At the rev-vdW-DF2 level, the conversion of adsorbed AlH(CH3)2 and adsorbed ScI3 into adsorbed AlH(CH3)2I and adsorbed ScI2 on Al/Sc-terminated Al3Sc(111) (remark: this method puts whole depositions too far uphill) shows a reaction energy at infinite separation of the adsorbed species of 0.94 eV.

According to harmonic transition-state theory on rev-vdW-DF2, SiClI3(ads) → SiClI2(ads) + I(ads) on hexagonal MoSi2(10-11) (Si termination) (remark: this method missed its lab check on barriers; the surface itself rearranges; the saddle has no imaginary mode on a rigid slab) has a log10 of the reverse rate constant in s⁻¹ at 300 °C, per site at unit coverages of -2.3.

At the r2SCAN with half a core hole level, an O atom (neighbours Ga at 1.93 Å (which has 4 O), Zn at 2.01 Å (5 O), Zn at 2.06 Å (4 O), In at 2.23 Å (6 O); 3.59 Å from the defect) at an O vacancy (charge +2; the missing O was bonded to 1 In and 3 Zn; nearest metals Zn at 2.0 Å, In at 2.2 Å, Zn at 2.4 Å, Zn at 2.7 Å and Zn at 3.3 Å) in amorphous InGaZnO4 (a-InGaZnO4) (1 eV smearing, energy calibration from the experimental ZnO peak position) (remark: such values missed their lab check; a learned potential made the glass; includes a lasting rearrangement of the glass) shows an oxygen K-edge photoabsorption onset (defined by σ reaching 0.25 Mb) of 532.14 eV, a normalized first moment of the O K-edge XAS spectrum over 528–548 eV of 538.69 eV, an O K-edge NEXAFS peak position (1st of 4) of 534.4 eV, an energy of the 2nd of 4 maxima in the oxygen K-edge X-ray absorption spectrum of 537.6 eV, an oxygen K-edge NEXAFS peak position (3rd peak out of 4) of 540.3 eV and a location of the 4th of 4 maxima in the O K-edge absorption cross-section of 543.4 eV.

According to RPBE//rev-vdW-DF2, the reaction Ru(C6H6)(chd)(g) → Ru(s) + 2 C6H6(g) + H2(g) (chd: 1,3-cyclohexadiene) (remark: this method missed its lab check, putting depositions too far uphill) has an electronic energy of reaction of -1.33 eV, a Δ_rG at 200 °C, p_i = 1 bar for every gas of -2.86 eV, a Δ_rG at 300 °C, p_i = 1 bar for every gas of -3.13 eV and a Δ_rG at 400 °C, p_i = 1 bar for every gas of -3.41 eV.

At the ωB97M-V//r2SCAN+rVV10 level, the reaction Sc* + 3 F* + 2 Si(CH3)3(OCH3)(g) → Sc vacancy + ScF(OCH3)2(g) + 2 SiF(CH3)3(g) at a top Sc atom (originally bonded to 5 F) on ScF3(100) at its fivefold site (surface area of 1.62 nm² per cell) (remark: r2SCAN+rVV10 missed its lab check on which materials etch; the vacancy's form may be peculiar to r2SCAN+rVV10) shows an overall reaction energy per atom removed of 5.44 eV.

At the rev-vdW-DF2//r2SCAN+rVV10 level, the reaction O-SiHMe2* + H → O-SiMe2* + H2 (hydrogen abstraction by a radical; following O-H* + SiH2Me2 → O-SiHMe2* + H2; the grafted Si is bonded to one O of the surface) on α-cristobalite SiO2(101) with 4.9 single silanols per nm² (1.63 nm² cell) (remark: not checked against measurements) shows an E(separated products) − E(separated reactants) of -0.66 eV, a reaction energy ΔE from non-interacting reactants to adsorbed products, desorption not included of -0.70 eV and a desorption energy E_des of the gaseous product of 0.04 eV.

At the r2SCAN+rVV10//rev-vdW-DF2 level, Ir(CH3CH(CH2)CH3)(CO)3(ad) → Ir(CO)3(ad) + CH3CH(CH2)CH3(ad) on IrAl(110) (Al/Ir termination) (remark: this method puts whole depositions too far uphill) shows a reaction energy at infinite separation of the adsorbed species of -0.01 eV.

According to r2SCAN+rVV10, germanium-doped ZrO2, monoclinic P21/c polymorph, 6.25% cation-site doping (-2% biaxial strain relative to the polar phase's (001) plane, lowest-energy orientation for this phase, one Zr30Ge2O64 SQS cell) has a Ge effective coordination number of 5.7, an average bond length of Ge of 1.920 Å, a Zr effective coordination number of 6.5, an average bond length of Zr of 2.122 Å, an O effective coordination number of 3.3 and an average bond length of O of 2.106 Å.